hexagonal Pd₂Si₃ (P6₃/mmc) was studied in r2SCAN, where its mean formation energy of a set of vacancies equals 0.59 eV. orthorhombic Ni₅IrGa₂ (Pbam) was studied in r2SCAN, where its mean formation energy of a set of vacancies equals 1.31 eV.